Calculated properties

Task: estimate the r²SCAN result for GaInY2 (space group Amm2).
Answer: electronic DOS in a window of about ±0.2 eV centered on the Fermi energy 0.765 states/eV per atom, polarization-averaged intraband plasma energy 3.229 eV and direction-averaged ρλ 18.03 10⁻¹⁶ Ω m²

Task: estimate the HSE06 result for In3HfY2 (space group P4/mmm).
Answer: electronic DOS in a window of about ±0.2 eV centered on the Fermi energy 0.678 states/eV per atom

Task: estimate the r²SCAN result for CoIrRuNb (space group Pmmm) (4.5 GPa).
Answer: electronic DOS in a window of about ±0.2 eV centered on the Fermi energy 0.761 states/eV per atom and ⟨vF⟩ 4.350 10⁵ m/s

Task: estimate the PBEsol result for ZnAg2Pd2 (space group I4/mmm).
Answer: electronic DOS in a window of about ±0.2 eV centered on the Fermi energy 0.244 states/eV per atom, shear modulus (VRH average) 50.49 GPa, aggregate Young's modulus Y (VRH) 136.1 GPa, c11 210.5 GPa, c12 100.3 GPa and c13 136.1 GPa

Task: estimate the PBEsol result for Mo2GaC (space group P-6m2).
Answer: electronic DOS in a window of about ±0.2 eV centered on the Fermi energy 0.563 states/eV per atom, ⟨vF⟩ 3.770 10⁵ m/s, shear modulus (VRH average) 129.6 GPa, aggregate Young's modulus Y (VRH) 327.7 GPa, polarization-averaged intraband plasma energy 4.542 eV and ab-plane unscreened plasma frequency 5.098 eV

Task: estimate the mBEEF result for Sc2RuIn (space group P4/mmm) (at 1.5 GPa).
Answer: electronic DOS in a window of about ±0.2 eV centered on the Fermi energy 0.346 states/eV per atom and ⟨vF⟩ 5.679 10⁵ m/s

Task: estimate the LDA result for Al5Cu3 (space group Fmm2) (lattice fixed to that of Ag3Al5).
Answer: electronic DOS in a window of about ±0.2 eV centered on the Fermi energy 0.393 states/eV per atom

Q: What does LDA give for RhNi3Mn2Sc2 (space group Fmmm)?
A: The electronic DOS in a window of about ±0.2 eV centered on the Fermi energy is 0.574 states/eV per atom, the spin polarization around the Fermi energy is -49.98 % and the highest spin magnetic moment among all atomic sites is 3.391 Bohr magnetons.